formula & symmetry & theory & result & experiment \\
\hline
FeInCl₃ & C2/c & r2SCAN+U+rVV10 & D_calc 3.89 g/cm³; energy relative to the most stable decomposition products 25 meV/atom & - \\
YPd₂Pt & P4₂/mmc & r2SCAN & D_calc 12.00 g/cm³; energy relative to the most stable decomposition products -1 meV/atom; cohesion energy 5.45 eV/atom; electronic density of states at the Fermi level N(EF) 0.53 per eV per atom & - \\
antiperovskite Co₃InN & - & r2SCAN+rVV10 & D_calc 9.18 g/cm³; energy relative to the most stable decomposition products 23 meV/atom; cohesion energy 4.52 eV/atom; electronic density of states at the Fermi level N(EF) 0.31 per eV per atom & - \\
Sr₂GaOsO₆ & P4/mmm & r2SCAN & D_calc 7.34 g/cm³; energy relative to the most stable decomposition products 15 meV/atom; cohesion energy 5.44 eV/atom & - \\
RhO(OH) & R3m & r2SCAN & D_calc 6.08 g/cm³; energy relative to the most stable decomposition products 48 meV/atom; cohesion energy 4.34 eV/atom & - \\
W3TeSe5 & Cm & optB86b-vdW & D_calc 9.18 g/cm³; energy relative to the most stable decomposition products 15 meV/atom & - \\
LiNi₂ScO₄ & Cmmm & r2SCAN+U & D_calc 5.11 g/cm³; energy relative to the most stable decomposition products 36 meV/atom & - \\
Na₆LiSe₃F & P6₃mc & r2SCAN & D_calc 2.79 g/cm³; energy relative to the most stable decomposition products 111 meV/atom; cohesion energy 3.00 eV/atom & - \\
BaYCuCoO₅ & P4mm & r2SCAN+rVV10 & D_calc 6.37 g/cm³; energy relative to the most stable decomposition products 14 meV/atom; cohesion energy 5.68 eV/atom & - \\
YAuGa & P6₃/mmc & r2SCAN & D_calc 9.46 g/cm³; cohesion energy 4.35 eV/atom; electronic density of states at the Fermi level N(EF) 0.404 per eV per atom & - \\
ZrSnF8 & Cmmm & r2SCAN+rVV10 & D_calc 4.67 g/cm³; energy relative to the most stable decomposition products 66 meV/atom; cohesion energy 4.97 eV/atom & - \\
Ba₂HfSnO₆ & Fm3̄m & r2SCAN & D_calc 7.75 g/cm³; energy relative to the most stable decomposition products -8 meV/atom; cohesion energy 6.15 eV/atom & - \\
SrCuMn2O6 & Cmmm & r2SCAN+U & D_calc 5.52 g/cm³ & - \\
LaAuO₂ & Pnnm & r2SCAN & D_calc 8.94 g/cm³; energy relative to the most stable decomposition products 189 meV/atom; cohesion energy 5.50 eV/atom & - \\
TcCoB₂ & Pnma & r2SCAN & D_calc 8.36 g/cm³; energy relative to the most stable decomposition products 110 meV/atom; cohesion energy 6.09 eV/atom; electronic density of states at the Fermi level N(EF) 0.44 per eV per atom & - \\
MnCrO₃(OH) & Cc & r2SCAN+U & D_calc 4.80 g/cm³ & - \\
NaCdPb & Pnma & r2SCAN & D_calc 6.84 g/cm³; cohesion energy 1.82 eV/atom; electronic density of states at the Fermi level N(EF) 0.324 per eV per atom & - \\
Dy₃ZnC & Pm3̄m & r2SCAN+rVV10 & D_calc 8.22 g/cm³; electronic density of states at the Fermi level N(EF) 0.48 per eV per atom & - \\
RbSiF₅ & Pna2₁ & r2SCAN & D_calc 3.46 g/cm³; energy relative to the most stable decomposition products 8 meV/atom; cohesion energy 4.80 eV/atom & - \\
Eu₃(PO₄)₂ & R3̄m & PBE & D_calc 2.75 g/cm³; cohesion energy 5.32 eV/atom; electronic density of states at the Fermi level N(EF) 0.60 per eV per atom & - \\
WTe₂ & R3m & r2SCAN+rVV10 & D_calc 9.38 g/cm³; energy relative to the most stable decomposition products 36 meV/atom; cohesion energy 4.55 eV/atom & WTe2 (orthorhombic, Pmn21): density = 9.43 g/cm³ (298 K) \\
Cs2NiAs4 & Cccm & r2SCAN & D_calc 4.57 g/cm³; energy relative to the most stable decomposition products 193 meV/atom; cohesion energy 2.81 eV/atom & - \\
CaIBr & P2₁/c & PBE & D_calc 3.15 g/cm³; energy relative to the most stable decomposition products 0 meV/atom; cohesion energy 3.39 eV/atom & - \\
NaGaSe₂ & I4̄2d & PBE & D_calc 3.77 g/cm³; cohesion energy 3.10 eV/atom & - \\